Computed values

AM05 predicts that Cs4Cu3Ag (space group Pmm2, no. 25) has a volume of 39.6 Å³ per atom.